Formula, Case, Functional, Remark, Result
gaseous Co(O2CH)2⁻, "triplet, rearranged, anion of: bis(formato)cobalt", ωB97X-D3(BJ), -, shortest Co–O interatomic distance 1.913 angstrom
gaseous Co(dmap)3, dmap: 1-dimethylamino-2-propoxo, PBE0-D3(BJ), a ground state's spin is unsure, "shortest Co-O distance, centre to ligand 1.828 angstrom; d_max(Co-O), center to ligand 1.917 angstrom; shortest Co-N distance, centre to ligand 1.984 angstrom; d_max(Co-N), center to ligand 4.474 angstrom; IAO partial charge of the central Co atom 1.37 e; atoms-in-molecules (AIM) charge of the central Co atom 1.47 e"